First-principles data

| compound | symmetry | system | theory | result | measured |
|---|---|---|---|---|---|
| tetragonal Si₂Te₃Se | I-4 | - | DFT (r2SCAN) | magnetic moment 0.00 μB/atom | - |
| rhombohedral lead holmium lutetium oxide (Pb₄Ho₃LuO₁₄) | R-3m | - | DFT (r2SCAN) | density 9.56 g/cm³; energy above competing phases 12 meV/atom | - |
| rock-salt CaSe | Fm-3m | temperature: 300, carriers: holes, doping: 19 | DFT (r2SCAN) | mobility of holes at 300 K by AMSET along the second-best axis 25 cm²/(V s); share of polar phonons in the pure crystal's scattering of holes at 300 K 98 %; rate at which polar phonons scatter holes in the pure crystal at 300 K 103.2 per ps; mobility with 10¹⁹ holes per cm³ at 300 K by AMSET 44 cm²/(V s); conductivity with 10¹⁹ holes per cm³ at 300 K by AMSET 71 S/cm; peak power factor with holes at 300 K by AMSET along the best axis 13.9 μW/(cm K²) | - |
| cubic stannic selenite | Pa-3 | - | DFT (r2SCAN) | density 4.44 g/cm³; energy above competing phases -46 meV/atom; cohesive energy 3.93 eV/atom | density = 4.534 g/cm³ (α, cubic, single crystal, calculated from X-ray cell) |
| InGaO₃ II | - | - | DFT (PBEsol) | shear modulus 76 GPa; Young's modulus 202 GPa | - |
| 1:2 ordered perovskite barium nickel niobate | - | - | DFT (r2SCAN) | mean surface energy of the equilibrium shape 1.04 J/m²; share of the equilibrium shape on its main form of face 49 %; flatness of the equilibrium shape 1.18; elongation of the equilibrium shape 1; sphericity of the equilibrium shape 0.95; formation energy of a 5 nm particle -2.851 eV per atom | - |
| orthorhombic AgMg₃Pd(PO₄)₃ | Imma | (010) facet | the study of adsorption in HSE06 (starting from r2SCAN+rVV10's structures) | adsorption energy of CO by HSE06 -0.23 eV | - |
| orthorhombic tantalum tungsten molybdenum nitride (TaW₃Mo₁₆N₁₀) | Imm2 | - | DFT (r2SCAN) | bulk modulus 311 GPa | - |
| cubic magnesium mercury zinc oxide (Mg₂₄HgZn₇O₃₂) | Pm-3m | - | DFT (r2SCAN) | formation energy -2.55 eV/atom | - |
| triclinic Cs₈Ta₈Si₈TeS₃₉ | P1 | - | HSEsol | magnetic moment 0.00 μB/atom | - |
| orthorhombic thorium iron phosphide (ThFe₂P₂) | Pnma | - | r2SCAN+rVV10 | magnetic moment 0.00 μB/atom | - |
| tetragonal cobalt germanide (Co₄Ge₅) | P-4c2 | - | DFT (r2SCAN) | magnetic moment 0.00 μB/atom | - |
| rhombohedral PbNdMgTaO₆ | R3 | - | DFT (r2SCAN) | density 8.46 g/cm³ | - |
| hexagonal LiNbSeS | P6₃mc | - | r2SCAN+rVV10 | formation energy -1.35 eV/atom | - |
| tetragonal chromium boride (Cr₃B₂) | P4/mbm | (211) facet | DFT (r2SCAN) | work function 4.45 eV | - |
| Ba2RhZn | P63/mmc | - | r2SCAN+rVV10 | formation energy -0.32 eV/atom | - |